Calculated properties

In-substituted wurtzite Al0.67Sc0.33N (16.7% cation-site substitution), fully relaxed, single Al24Sc16In8N48 SQS, single domain by r²SCAN+rVV10 -> clamped-ion piezoelectric constant e33 -0.60 C/m², ion-relaxation contribution to e33 2.87 C/m², clamped-ion elastic constant C33 346 GPa
Y-substituted wurtzite Al0.75Sc0.25N (8.33% cation-site substitution), (0001) growth plane, -2% biaxial strain, one quasi-random Al32Sc12Y4N48 simulation cell, free of domain walls by r²SCAN+rVV10 -> clamped-ion piezoelectric constant e33 -0.63 C/m², ion-relaxation contribution to e33 2.49 C/m², clamped-ion elastic constant C33 391 GPa
polar orthorhombic (Pca21) ZrO2 with La on 6.25% of the cation sites and Ta on 6.25% of the cation sites, (001) film at 0% biaxial strain, one quasi-random Zr28La2Ta2O64 cell, single domain, axis 1 the long one and 3 along the polarization as counted from fluorite by r²SCAN+rVV10 -> clamped-ion piezoelectric constant e33 0.65 C/m², ion-relaxation contribution to e33 -2.54 C/m², clamped-ion elastic constant C33 418 GPa
polar orthorhombic (Pca21) ZrO2 with uncompensated vacancies on 1.56% of the O sites, (111) film at +2% biaxial strain, Zr32O63 cell, single domain, axis 1 the long one and 3 along the polarization as counted from fluorite by r²SCAN+rVV10 -> clamped-ion piezoelectric constant e33 0.65 C/m², ion-relaxation contribution to e33 -2.45 C/m², clamped-ion elastic constant C33 401 GPa
Ca/Zr co-substituted wurtzite GaN with cation-site fractions of 8.33% Ca and 8.33% Zr, fully relaxed, single Ga40Ca4Zr4N48 SQS, single domain by r²SCAN+rVV10 -> clamped-ion piezoelectric constant e33 -0.86 C/m², ion-relaxation contribution to e33 1.99 C/m², clamped-ion elastic constant C33 400 GPa
Ca/Nb co-substituted wurtzite GaN with cation-site fractions of 33.3% Ca and 16.7% Nb, fully relaxed, single Ga24Ca16Nb8N48 SQS, single domain by r²SCAN+rVV10 (remark: functionals disagree widely) -> clamped-ion piezoelectric constant e33 -0.67 C/m², ion-relaxation contribution to e33 1.91 C/m²
Mg/Ti co-substituted wurtzite AlN with cation-site fractions of 8.33% Mg and 8.33% Ti, (0001) growth plane, -1% biaxial strain, one quasi-random Al40Mg4Ti4N48 simulation cell, free of domain walls by r²SCAN+rVV10 -> clamped-ion piezoelectric constant e33 -0.53 C/m², ion-relaxation contribution to e33 2.13 C/m², clamped-ion elastic constant C33 454 GPa
Ga0.75Sc0.25N in the wurtzite structure with 4.17% of its cations and 4.17% of its nitrogen atoms removed to form compensating vacancies, fully relaxed, single Ga34Sc12N46 SQS, single domain by r²SCAN+rVV10 -> clamped-ion piezoelectric constant e33 -0.81 C/m², ion-relaxation contribution to e33 1.62 C/m², clamped-ion elastic constant C33 366 GPa
Ca/Hf co-substituted wurtzite GaN with cation-site fractions of 8.33% Ca and 8.33% Hf, fully relaxed, single Ga40Ca4Hf4N48 SQS, single domain by r²SCAN+rVV10 -> clamped-ion piezoelectric constant e33 -0.84 C/m², ion-relaxation contribution to e33 1.96 C/m², clamped-ion elastic constant C33 405 GPa
In-substituted wurtzite GaN (8.33% cation-site substitution), (0001) growth plane, 0% biaxial strain, one quasi-random Ga44In4N48 simulation cell, free of domain walls by r²SCAN+rVV10 -> clamped-ion piezoelectric constant e33 -0.86 C/m², ion-relaxation contribution to e33 1.71 C/m², clamped-ion elastic constant C33 449 GPa
Ca-substituted wurtzite ZnS (16.7% cation-site substitution), fully relaxed, single Zn40Ca8S48 SQS, single domain by r²SCAN+rVV10 (remark: functionals disagree widely) -> clamped-ion piezoelectric constant e33 -0.61 C/m², ion-relaxation contribution to e33 1.46 C/m²
Ca/Ti co-substituted wurtzite GaN with cation-site fractions of 25% Ca and 25% Ti, fully relaxed, single Ga24Ca12Ti12N48 SQS, single domain by r²SCAN+rVV10 -> clamped-ion piezoelectric constant e33 -0.85 C/m², ion-relaxation contribution to e33 2.36 C/m², clamped-ion elastic constant C33 324 GPa